When As on Si's site next to C on Si's site in 4H-SiC [P63mc] is calculated with HSE06, the pairing energy ((As_Si–C_Si) (q = +1) from As_Si (q = +1) + C_Si (q = 0), positive if bound) is 0.11 eV.
When the (Al_Hf–Sr_Hf) defect complex in baddeleyite-type HfO2 is calculated with r²SCAN (remark: the host may rearrange around Al_Hf–Sr_Hf(-1); the host may rearrange around Sr_Hf(0)), the pairing energy ((Al_Hf–Sr_Hf) (q = -1) from Al_Hf (q = -1) + Sr_Hf (q = 0), positive if bound) is 1.76 eV.
We ran r²SCAN on the (Mg_Si–Li_i) defect complex in alpha-quartz SiO2 [P3221, no. 154] and found that its pairing energy ((Mg_Si–Li_i) (q = 0) from Mg_Si (q = -1) + Li_i (q = +1), positive if bound) is 1.58 eV and its pairing energy ((Mg_Si–Li_i) (q = -1) from Mg_Si (q = -2) + Li_i (q = +1), positive if bound) is 2.71 eV.
When the (V_O–V_Zr) defect complex in monoclinic ZrO2 [P21/c, no. 14] is calculated with r²SCAN (remark: the host may rearrange around v_O–v_Zr(+1); the host may rearrange around v_Zr(-1); v_Zr can rearrange into a lower defect), the pairing energy ((V_O–V_Zr) (q = +1) from V_O (q = +2) + V_Zr (q = -1), positive if bound) is 1.78 eV.
We ran HSE06 on the (Zn_Ga–V_In) defect complex in InGaZnO4 [P2/m, no. 10] (alloy in an ordered configuration) (remark: Zn_Ga–v_In(+1) can rearrange into a lower defect; the host may rearrange around Zn_Ga–v_In(+1); a lower state of Zn_Ga–v_In(+1) may be missing; Zn_Ga–v_In can rearrange into a lower defect; the host may rearrange around v_In(0)) and found that its pairing energy ((Zn_Ga–V_In) (q = +1) from Zn_Ga (q = +1) + V_In (q = 0), positive if bound) is 1.10 eV.
We ran PBE0 on the (S_O–Ti_Ga) defect complex in monoclinic Ga2O3 and found that its pairing energy ((S_O–Ti_Ga) (q = +3) from S_O (q = +2) + Ti_Ga (q = +1), positive if bound) is -0.85 eV, its pairing energy ((S_O–Ti_Ga) (q = +1) from S_O (q = 0) + Ti_Ga (q = +1), positive if bound) is -0.33 eV and its pairing energy ((S_O–Ti_Ga) (q = 0) from S_O (q = 0) + Ti_Ga (q = 0), positive if bound) is -0.18 eV.
We ran HSE06 on Sc on Al's site next to interstitial N in wurtzite AlN [P63mc] and found that its pairing energy ((Sc_Al–N_i) (q = +2) from Sc_Al (q = 0) + N_i (q = +2), positive if bound) is 0.14 eV, its pairing energy ((Sc_Al–N_i) (q = +1) from Sc_Al (q = 0) + N_i (q = +1), positive if bound) is 0.10 eV, its pairing energy ((Sc_Al–N_i) (q = 0) from Sc_Al (q = 0) + N_i (q = 0), positive if bound) is 0.57 eV, its pairing energy ((Sc_Al–N_i) (q = -1) from Sc_Al (q = 0) + N_i (q = -1), positive if bound) is 0.68 eV and its pairing energy ((Sc_Al–N_i) (q = -3) from Sc_Al (q = 0) + N_i (q = -3), positive if bound) is 0.87 eV.
When the (C_Al–Ti_Al) defect complex in sapphire (Al2O3) is calculated with PBE0 (remark: C_Al–Ti_Al(-3) has rearranged away from the named sites; the host may rearrange around C_Al(-3)), the pairing energy ((C_Al–Ti_Al) (q = -3) from C_Al (q = -3) + Ti_Al (q = 0), positive if bound) is 1.45 eV.
We ran r²SCAN on In on Si's site next to Pt on Si's site in diamond cubic Si [Fd-3m] and found that its pairing energy ((In_Si–Pt_Si) (q = 0) from In_Si (q = -1) + Pt_Si (q = +1), positive if bound) is 0.88 eV and its pairing energy ((In_Si–Pt_Si) (q = -1) from In_Si (q = -1) + Pt_Si (q = 0), positive if bound) is 0.57 eV.